DFT results

At the PBE0-D3(BJ) level, gaseous BiH2(OSiMe3) shows a Bi-H internuclear separation (center-ligand) of 1.800 Å, a Bi-O internuclear separation (center-ligand) of 2.057 Å, an IAO net atomic charge on the central bismuth atom of 0.76 e and a Q_Bader of the central Bi of 1.23 e.